Compound & Symmetry & System & Functional & Remark & Result & lab value \\
\hline
Ti₂NbSi & P4₂/n, No. 86 & - & r²SCAN & - & shear modulus G 86 GPa; tensile modulus 219 GPa & - \\
A15 Ti₃Au & - & - & PBEsol & - & incompressibility 153 GPa & - \\
KZnP & P63/mmc & - & derived from r2SCAN and from AFQMC on cohesion (with the RPA's size correction) & - & E_coh/V (AFQMC) 0.1016 eV/Å³ & - \\
Sr₃SnS₄ & Cmmm, No. 65 & - & r2SCAN+rVV10 & - & V/N 26.7 A^3/atom & - \\
CrWO₄ & Cmmm, No. 65 & - & r²SCAN & - & shear modulus G 118 GPa; tensile modulus 304 GPa & - \\
MnNi4 & I4/m & - & r²SCAN & - & site magnetic moment (max.) 3.56 μB; spontaneous magnetization 1.36 T; Fermi-level spin polarization magnitude 58 %; min(E_non-FM) − E_FM 57 meV per magnetic atom & Ni0.8Mn0.2 (alloy): ordered moment 0.98 μB (for Mn, 96 K, in 20 kOe field, neutron diffuse scattering), saturation moment per atom 0.43 μB (96 K, at elevated temperature, not extrapolated to 0 K, magnetization) \\
Zn₂VO₄ & Imma, No. 74 & - & r2SCAN+rVV10 & - & crystal density 5.58 g/cm3; E_compound − E_competing phases 19 meV atom⁻¹; cohesive energy (E_coh) 4.90 eV/atom & Zn2VO4 (Fd-3m): density 5200 kg/m³ \\
Ba₂(O₂)F₂ & C2/m, No. 12 & - & r2SCAN+rVV10 & - & incompressibility 71 GPa & - \\
Co3Ni & P63/mmc & - & r²SCAN & - & incompressibility 228 GPa & - \\
K₂CoPt₂S₄ & C2/m, No. 12 & - & HSE06 & - & net spin moment 0.00 μB/atom & - \\
V₃Si₂O₈ & Cmce, No. 64 & - & r²SCAN & - & calculated band gap 0.44 eV & - \\
LiSnS₂ & R3̄m, No. 166 & (213̄4) slab & r2SCAN+rVV10 & - & γ_surf 0.32 J m-2 & - \\
Cs₂SiH₆ & Fm3̄m, No. 225 & - & r²SCAN & - & ΔH_f -0.28 eV/atom & - \\
Sr₂ZnN₂ & I4/mmm, No. 139 & - & r2SCAN+rVV10 & - & net spin moment 0.00 μB/atom & - \\
Li₂Cu₅Si₄O₁₄ & P1̄, No. 2 & - & r2SCAN+U+rVV10 & - & incompressibility 91 GPa & - \\
LiCaP & Pnma, No. 62 & - & the RPA on formation and cohesion (on r2SCAN's orbitals) & - & RPA cohesive energy 3.27 eV/atom; compound formation energy from RPA total energies -1.164 eV/atom & - \\
Y₂MnS₄ & Cmc2₁, No. 36 & - & r²SCAN & - & calculated band gap 1.26 eV & - \\
Zn₃Ni₂Mn₄O₁₂ & C2/c, No. 15 & - & r2SCAN+U & - & ΔH_f -1.79 eV/atom & - \\
orthorhombic BeSiN2 & Pna21 & ion: Be, by: vacancy, directions: 1 & a search for hops corrected in HSE06 (with a learned potential, which alone relaxed some or all structures) & - & activation energy for beryllium migration by the vacancy mechanism along the most favourable path, calculated with HSE06 2.01 eV & - \\
Cu₁₁Mn₁₃O₃₂ & R3, No. 146 & - & r2SCAN+U & - & crystal density 5.56 g/cm3; E_compound − E_competing phases 14 meV atom⁻¹ & - \\
SrAg2S2 & P-3m1 & - & HSE06 & - & calculated minimum direct energy gap 1.85 eV & - \\
ErNbSi & P4/nmm, No. 129 & - & r2SCAN+DMFT at 600 K with a fixed double counting, paramagnetic & 4f levels left out; 4f moments left out & DMFT gap in the paramagnetic phase 0.0 eV; mass enhancement m*/m from DFT+DMFT 1.03; Sommerfeld parameter γ per f.u. in dynamical mean-field theory (DMFT) 9.0 mJ/(mol K²); largest single-axis instantaneous local moment from dynamical mean-field theory 1.71 μB; max. long-lived local moment m_z (DMFT, PM phase) 0.07 μB & - \\
Mg2Ni2H5 & P4/mmm & - & PBEsol & - & V/N 7.8 A^3/atom & - \\
alpha-strontium metasilicate & C2/c, No. 15 & - & r²SCAN & - & shear modulus G 44 GPa; tensile modulus 113 GPa & - \\